According to r2SCAN, Ag diffusion along the Σ17 (410)[001] symmetric tilt grain boundary in fcc Cu (remark: this method missed its lab check) has a segregation energy from its most stable site in bulk Cu (negative if bound) of -0.87 eV.